Computed values

[DFT-PBEsol] Sc3InN4 (C2/m): calculated E_gap = 0.94 eV